Simulation summary

ErFe4P2 in #136 by DFT (r2SCAN) → E_f -0.65 eV/atom
Al3Si in #12, nonmagnetic calculation by DFT (r2SCAN) → E_f 0.09 eV/atom
CaAl2SiC3 in #62 by derived from diffusion Monte Carlo on cohesion (with LDA's fixed nodes) and from the RPA on formation and cohesion (on r2SCAN's orbitals) → cohesive-energy deficit in the random-phase approximation (RPA) 0.29 eV/atom
SrCaAlAsO6 in Cm by DFT (r2SCAN) → average volume per atom 10.4 Å³ per atom
Mn2Ni2SbTe in F-43m by DFT (r2SCAN) (remark: with spin-orbit coupling) → ΔE vs. competing phases 41 meV atom⁻¹
Hf2TeSe in #187 by DFT (r2SCAN) → E_f -1.02 eV/atom
BaTi2Se5 in #160 by DFT (r2SCAN) → magnetic moment 0.00 Bohr magnetons per atom
CuMn2O4 in #14 by r2SCAN+U → bulk modulus K 145 GPa; vs expt.: CuMn2O4 (Fd-3m): bulk modulus 198 GPa